| compound | space group | system | functional | remark | result |
|---|---|---|---|---|---|
| ordered ScGa0.5Al0.5O3 | R3, no. 146 | Pb substituting for Sc (site 1 of 2), on 1 of 8 sublattice sites | DFT (PBEsol) | - | substitutional energy 7.73 eV |
| Zr2Si(100) slab | I4/mcm, no. 140 | slab thickness = 6.6 Å | DFT (PBE) | doubtful: it includes the strain energy of another functional's geometry | surface energy γ 2.43 J/m² |
| ordered AlP0.5As0.5(11-20) slab | R3m, no. 160 | slab thickness = 5.9 Å | PBE+D3 | - | electron affinity (EA) 5.08 eV |
| alpha-KHF2 | I4/mcm | Ca substituting for K, 1 in 8 | r2SCAN meta-GGA | - | unit-cell parameter a 5.576 Å; c-axis length 6.943 Å; average bond length at the dopant site (8 nearest neighbors) 2.400 Å; ΔV/V (per-atom volumes) 2.396 % |
| Ti2CoAuGe2 | Pmn2_1, no. 31 | - | MACE-MPA-0 (machine-learned potential) | - | G_VRH 62.15 GPa; Hill Young's modulus EH 165.1 GPa; Poisson's ratio (Hill) 0.328; longitudinal sound speed in the polycrystalline material 5.213 km s⁻¹; shear sound speed (polycrystalline) 2.635 km s⁻¹; Debye temperature (elastic) 353.8 K |
| ordered LiAl0.75Ga0.25C | P-43m, no. 215 | - | DFT-LDA | - | ΔH_mix relative to LiGaC (F-43m) and LiAlC (F-43m) 0.990 meV/atom |
| scotlandite (PbSO3) | - | - | optB88-vdW | - | calculated energy band gap 3.27 eV |
| PtInAl | F-43m, no. 216 | - | DFT (PBE) | - | unit-cell parameter a 6.233 Å; crystal density 9.242 g cm⁻³; mean nearest-neighbour distance 2.699 Å; shortest nearest-neighbor distance 2.699 Å |
| ordered Zr0.5Ti0.5O2(001) slab | P2/c, no. 13 | slab thickness = 7.6 Å | DFT (PBEsol) | - | E_vac − E_VBM 6.17 eV |
| V2Al5(100) slab | P4/mbm, no. 127 | slab thickness = 13.4 Å | revPBE | - | workfunction 3.76 eV |
| CuPt-ordered InGaAs2 | R3m | (11-20) surface, 8.3 Å film | r2SCAN meta-GGA | - | electron affinity (EA) 3.82 eV |
| BiSb3Se2Te4 | Pm, no. 6 | 2D slab, 2-layer | PBEsol+D3 | - | E_vac − E_VBM 4.88 eV |